According to r²SCAN molecular dynamics, one impact of a neutral 35 eV Ar atom on Mo(110)-(2×1)-O, 0.5 ML O in threefold hollow sites (incident along the normal, aimed at a point 0.1 Å from the highest atom, which is O, on a line that passes 0.10 Å from O 1.1 Å above the top and 1.65 Å from Mo at the top, slab at 0 K, depths below the host's highest atom, negative above it) (remark: one trajectory, not a mean) has a depth of the projectile (at 1 fs) of -4.44 Å, a depth of the projectile (at 6 fs) of -3.79 Å, a depth of the projectile (at 11 fs) of -3.14 Å, a depth of the projectile (at 16.1 fs) of -2.53 Å, a depth of the projectile (at 23.1 fs) of -1.90 Å and a depth of the projectile (at 52.8 fs) of -1.42 Å.
According to r²SCAN molecular dynamics, one impact of a neutral 15 eV Ar atom on initially bare W(110), after adding 14.2 F per nm² (incident along the normal, on a line that passes 1.68 Å from F 1.6 Å above the top and 1.37 Å from F 1.3 Å above the top, slab at 0 K, depths below the host's highest atom, negative above it) (remark: one trajectory, not a mean) has a depth of the projectile (at 1.3 fs) of -4.37 Å, a depth of the projectile (at 8.9 fs) of -3.72 Å, a depth of the projectile (at 16.6 fs) of -3.08 Å, a depth of the projectile (at 26.2 fs) of -2.37 Å, a depth of the projectile (at 40.2 fs) of -1.68 Å and a depth of the projectile (at 57.2 fs) of -1.37 Å.
At the r²SCAN molecular dynamics level, one impact of a neutral 25 eV Ar atom on Si–H-terminated 4H-SiC(0001) (one H on each outermost Si) (incident along the normal, aimed at a point 0.1 Å from the highest Si atom, on a line that passes 0.10 Å from H 1.5 Å above the top and 0.10 Å from Si at the top, slab at 0 K, depths below the host's highest atom, negative above it) (remark: one trajectory, not a mean) shows a depth of the projectile (at 1.2 fs) of -4.46 Å, a depth of the projectile (at 7.1 fs) of -3.81 Å, a depth of the projectile (at 13 fs) of -3.17 Å, a depth of the projectile (at 19 fs) of -2.54 Å, a depth of the projectile (at 22.4 fs) of -2.24 Å and a depth of the projectile (at 26.5 fs) of -1.92 Å.
At the r²SCAN molecular dynamics level, one impact of a neutral 25 eV Ar atom on partially Br-substituted H–Si(111), one H per top Si atom before 7.8 H→Br exchanges per nm² (incident along the normal, aimed at a point 0.1 Å from the highest Si atom, on a line that passes 0.10 Å from Br 2.2 Å above the top and 0.10 Å from Si at the top, slab at 0 K, depths below the host's highest atom, negative above it) (remark: one trajectory, not a mean) shows a depth of the projectile (at 1.2 fs) of -6.10 Å, a depth of the projectile (at 7.1 fs) of -5.45 Å, a depth of the projectile (at 13 fs) of -4.80 Å, a depth of the projectile (at 19.2 fs) of -4.15 Å, a depth of the projectile (at 26.8 fs) of -3.62 Å and a depth of the projectile (at 33.9 fs) of -3.69 Å.
At the r²SCAN molecular dynamics level, one impact of a neutral 50 eV Ar atom on bare Ge(100) p(2x2) slab with tilted dimers (incident along the normal, on a line that passes 0.78 Å from Ge 3.0 Å below the top and 1.28 Å from Ge 4.4 Å below the top, slab at 0 K, depths below the host's highest atom, negative above it) (remark: one trajectory, not a mean) shows a depth of the projectile (at 0.8 fs) of -2.27 Å, a depth of the projectile (at 5 fs) of -1.62 Å, a depth of the projectile (at 9.2 fs) of -0.97 Å, a depth of the projectile (at 13.4 fs) of -0.32 Å, a depth of the projectile (at 17.6 fs) of 0.33 Å and a depth of the projectile (at 22 fs) of 0.98 Å.
At the r²SCAN molecular dynamics level, one impact of a neutral 50 eV Ar atom on hydroxylated monoclinic HfO2(001), with 7.6 bridging OH per nm², after adding 7.6 HF per nm² (incident along the normal, aimed at a point 0.1 Å from the highest Hf atom, on a line that passes 0.70 Å from F at the top and 1.99 Å from H at the top, slab at 0 K, depths below the host's highest atom, negative above it) (remark: one trajectory, not a mean) shows a depth of the projectile (at 26.4 fs) of -0.03 Å, a depth of the projectile (at 41.7 fs) of 0.14 Å, a depth of the projectile (at 66.4 fs) of -0.84 Å, a depth of the projectile (at 91 fs) of -2.02 Å, a depth of the projectile (at 112.7 fs) of -3.16 Å and a depth of the projectile (at 134.3 fs) of -4.31 Å.
According to r²SCAN molecular dynamics, one impact of a neutral 25 eV Ar atom on clean Ru(0001) surface (incident along the normal, on a line that passes 0.77 Å from Ru at the top and 1.30 Å from Ru 2.0 Å below the top, slab at 0 K, depths below the host's highest atom, negative above it) (remark: one trajectory, not a mean) has a depth of the projectile (at 1.2 fs) of -4.02 Å, a depth of the projectile (at 7.1 fs) of -3.37 Å, a depth of the projectile (at 13 fs) of -2.72 Å, a depth of the projectile (at 19 fs) of -2.07 Å, a depth of the projectile (at 25.5 fs) of -1.43 Å and a depth of the projectile (at 28.6 fs) of -1.22 Å.
According to r²SCAN molecular dynamics, one impact of a neutral 25 eV Ne atom on restructured model of amorphous Si3N4 containing NH2 and NH (incident along the normal, aimed at a point 0.1 Å from the highest Si atom, on a line that passes 0.60 Å from H 0.7 Å above the top and 0.66 Å from N at the top, slab at 0 K, depths below the host's highest atom, negative above it) (remark: one trajectory, not a mean; a learned potential made the glass) has a depth of the projectile (at 0.8 fs) of -3.45 Å, a depth of the projectile (at 5 fs) of -2.80 Å, a depth of the projectile (at 9.3 fs) of -2.15 Å, a depth of the projectile (at 13.6 fs) of -1.51 Å, a depth of the projectile (at 17.8 fs) of -1.02 Å and a depth of the projectile (at 19.7 fs) of -0.86 Å.
At the r²SCAN molecular dynamics level, one impact of a neutral 80 eV Ar atom on (0001) facet of a graphite crystal (incident along the normal, aimed at a point 0.1 Å from the middle of the widest gap between the top atoms, on a line that passes 1.32 Å from C at the top and 1.36 Å from C at the top, slab at 0 K, depths below the host's highest atom, negative above it) (remark: one trajectory, not a mean) shows a depth of the projectile (at 0.7 fs) of -3.17 Å, a depth of the projectile (at 4 fs) of -2.52 Å, a depth of the projectile (at 7.3 fs) of -1.87 Å, a depth of the projectile (at 10.8 fs) of -1.23 Å, a depth of the projectile (at 13.1 fs) of -0.85 Å and a depth of the projectile (at 14.9 fs) of -0.59 Å.
According to r²SCAN molecular dynamics, one impact of a neutral 25 eV Kr atom on MoS2 (monolayer) (incident along the normal, on a line that passes 1.44 Å from S at the top and 1.89 Å from S at the top, slab at 0 K, depths below the host's highest atom, negative above it) (remark: one trajectory, not a mean) has a depth of the projectile (at 95 fs) of 0.19 Å, a depth of the projectile (at 167.2 fs) of -0.69 Å, a depth of the projectile (at 186 fs) of -1.33 Å, a depth of the projectile (at 201.9 fs) of -1.97 Å and a depth of the projectile (at 231.7 fs) of -3.24 Å.
At the r²SCAN molecular dynamics level, one impact of a neutral 25 eV Ar atom on AlN(0001), with NH2 on three in four of the top Al atoms and NH3 on the rest (incident along the normal, on a line that passes 0.88 Å from H 0.5 Å above the top and 0.77 Å from H 0.3 Å above the top, slab at 0 K, depths below the host's highest atom, negative above it) (remark: one trajectory, not a mean) shows a depth of the projectile (at 1.2 fs) of -3.35 Å, a depth of the projectile (at 7.1 fs) of -2.70 Å, a depth of the projectile (at 13 fs) of -2.06 Å, a depth of the projectile (at 20.4 fs) of -1.39 Å, a depth of the projectile (at 35.5 fs) of -0.78 Å and a depth of the projectile (at 71.1 fs) of -0.93 Å.